Simulation summary

## Ni3FeB4 in Pm
PBE results
remark: doubtful: it includes the strain energy of another functional's geometry
mixing energy relative to FeB and NiB in the Pnma structure: -18.46 meV/atom